Stillinger-Weber (force field) predicts that trigonal Cd2SSe [P3m1] has a volume of 26.2 Å³/atom.